Calculated properties

PBEsol run on monoclinic CsKAuAs (space group P21/m), at 2 GPa (remark: doubtful) finished: low-frequency dielectric constant = 12
r²SCAN run on D022 NbAl3 (space group I4/mmm), -1.5% uniaxial strain along [100] (remark: without LO-TO splitting) finished: ω_max(Γ) = 373 cm^-1
PBEsol run on ScTaAg (space group P4/nmm) (remark: without LO-TO splitting) finished: ω_max(Γ) = 237 cm^-1
HSE06 run on orthorhombic SrO2 (space group Cmcm), +1.5% strain applied along the [001] axis finished: computed E_g = 4.4 eV
PBEsol run on triclinic Li2TaNbO6 (space group P1) finished: aggregate shear-wave velocity V_S = 2.578 km/s, Debye temperature derived from elastic moduli = 371.8 K
PBEsol run on monoclinic HfTi3Ru2Pt2Sb4 (space group C2) (remark: doubtful) finished: low-frequency dielectric constant = 28
HSE06+D3 run on hexagonal YFBr2 (space group P63/mmc) finished: computed E_g = 5.1 eV
PBEsol run on rhombohedral CoSnCl6 (space group R-3) finished: mean atomic volume = 22 A^3/atom
PBEsol run on LaGeN2F (space group Cmcm), -1.6% uniaxial strain along [100] finished: lowest zone-center optical phonon frequency (negative if imaginary) = -34.36 cm^-1
HSE06 run on rhombohedral ordered In0.5Al0.5N (space group R3m) finished: mean atomic volume = 13 A^3/atom
r²SCAN run on RhSn2 (space group I4/mcm) finished: a = 6.435 Å, lattice parameter c = 5.710 Å, mass density = 9.562 g/cm3, mean nearest-neighbour distance = 2.802 Å, shortest center-to-vertex distance in the Rh coordination polyhedron = 2.802 Å, longest Rh bond length in the first coordination shell = 2.855 Å [lab value: a = 6.4, c = 5.64 Å (C16, above 500 C form); RhSn2 (CoGe2 type): density 9.39 g/cm³ (low-temperature form)]
PBEsol run on ZnPbAs2 (space group R3m) (remark: doubtful; metallic, and in good metals electrons carry most of the heat; the lattice part leaves out scattering by electrons, so may be too high) finished: c-axis component of the lattice thermal conductivity tensor at room temperature = 5.710 W m-1 K-1
HSE06+BSE run on trigonal Na2SnF6 (space group P-31m) finished: electron–hole binding energy of the lowest direct excitonic state = 3.060 eV, lowest bright exciton energy = 5.153 eV, n_BSE(589 nm) = 1.455
rMS-RPBEl run on rhombohedral ordered HgS0.2Se0.8 (space group R3m) finished: mean atomic volume = 29 A^3/atom
MACE-MPA-0 (machine-learned potential) run on orthorhombic ScZr2N2 (space group Immm) finished: lowest zone-center optical phonon frequency (negative if imaginary) = 156.8 cm^-1
HSE06 run on trigonal YZr3Al8 (space group P3m1) finished: DOS within ~0.4 eV of E_F = 0.311 states/eV per atom
r²SCAN run on tetragonal Mo3IrPt2 (space group P4/mmm) finished: mean atomic volume = 15 A^3/atom
LDA run on AlN (space group Fm-3m) finished: computed E_g = 4.6 eV [lab value: AlN (wurtzite, P63mc): band gap 6.2 eV (298 K)]
PET-OMat-S (machine-learned potential) run on orthorhombic InGaAlN3 (space group Pmm2) finished: mean atomic volume = 13 A^3/atom
r²SCAN run on Cu3Sn (space group I4/mmm), on the lattice of Cu3Ge (remark: doubtful: two programs disagree under PBEsol) finished: ρλ along the c-axis = 9.103 10⁻¹⁶ Ω m²
BEEF-vdW run on rhombohedral BaMgAg2 (space group R-3m) finished: mean atomic volume = 30 A^3/atom
PBEsol run on tetragonal TaIr2Cu (space group P4/mmm), lattice fixed to that of TaCo2Cu finished: DOS within ~0.2 eV of E_F = 0.138 states/eV per atom, polarization-averaged intraband plasma energy = 4.117 eV, free-carrier plasma energy in the ab plane = 4.269 eV, c-axis unscreened plasma energy = 3.796 eV, orientationally averaged ρλ figure of merit = 22.88 10⁻¹⁶ Ω m², resistivity–mean free path product in the basal plane = 21.54 10⁻¹⁶ Ω m²
PET-OMAD-S (machine-learned potential) run on rhombohedral GaAl3SbAs3 (space group R3m), -3.6% strain applied along the [1-100] axis finished: mean atomic volume = 24 A^3/atom
optPBE-vdW run on AuCu5Ga2 (space group I4/mmm) finished: heat of formation = 0.0 eV per atom
AM05 run on FeCoPt2 (space group P4/mmm) finished: DOS within ~0.4 eV of E_F = 0.895 states/eV per atom, spin polarisation near the Fermi level = -40.76 %, maximum spin magnetic moment on a single atom = 3.015 μ_B
rMS-RPBEl run on TaTiW3 (space group I4mm) (remark: doubtful: it includes the strain energy of another functional's geometry) finished: heat of formation = 0.0 eV per atom
PBEsol run on monoclinic Pb6SSe5 (space group C2/m) finished: lowest zone-center optical phonon frequency (negative if imaginary) = 38.58 cm^-1, directionally averaged lattice thermal conductivity κ_L at room temperature = 1.550 W m-1 K-1, isotopically pure lattice thermal conductivity κ_pure at room temperature, averaged over x, y and z = 1.554 W m-1 K-1
PBEsol run on orthorhombic RbAgH2I4 (space group I222) finished: lowest zone-center optical phonon frequency (negative if imaginary) = 17.97 cm^-1, average high-frequency dielectric constant = 4.230, directionally averaged long-wavelength refractive index = 2.057
SOGGA run on Hf3Sn2S5Se5 (space group P3m1) (remark: doubtful: it includes the strain energy of another functional's geometry) finished: heat of formation = -1.0 eV per atom
HSE06 run on tetragonal Ba2AgCu (space group P4/mmm) finished: DOS within ~0.2 eV of E_F = 0.827 states/eV per atom
LDA run on tetragonal Ni5Au (space group P4/mmm) finished: DOS within ~0.2 eV of E_F = 1.619 states/eV per atom, spin polarisation near the Fermi level = -70.82 %, maximum spin magnetic moment on a single atom = 0.572 μ_B
DD-r2SCANH run on K3RbGe2As4 (space group Cm), +1% uniaxial strain along [100] finished: computed E_g = 2.0 eV